Simulation summary

compound; space group; system; functional; result
monoclinic Sc4SbTe3; C2/m; Se substitutional on Te (Se_Te) (site 1 of 2), 1 of 18 replaced; r2SCAN; density of states within about 0.4 eV of the Fermi level 0.685 states/eV per atom
tetragonal PdCr2Te4; I41/amd; -; BLYP; "density of states within about 0.4 eV of the Fermi level 0.517 states/eV per atom; spin polarisation near the Fermi level 16.78 %; largest spin moment on one atom 3.048 μB"
A15 Nb3Si; -; Mn substitutional on Nb (Mn_Nb), 1 of 24 replaced; r2SCAN-L; density of states within about 0.4 eV of the Fermi level 1.036 states/eV per atom
tetragonal Sr2Mg2SiGe; P4mm; neutral Sr-site vacancy (V_Sr) (next to 4 Ge, 4 Mg and 1 Si), supercell of 24 atoms; PBEsol; density of states within about 0.4 eV of the Fermi level 0.353 states/eV per atom